First-principles data

Crystal	Case	Method	Einstein frequency along the stiffest axis (all other atoms fixed) [cm⁻¹]	Second-highest vibrational wavenumber from the single-atom partial Hessian (all other atoms frozen) [cm⁻¹]	Einstein-oscillator wavenumber ν̃_E for one atom vibrating along its axis of smallest force constant in an otherwise rigid lattice [cm⁻¹]
sapphire (Al₂O₃)	complex formed by Al-site C and Al-site Si, charge -1, C1 symmetry, atom: the defect's Si, with 3 O and 1 C as neighbours	DFT (r2SCAN)	753	715	568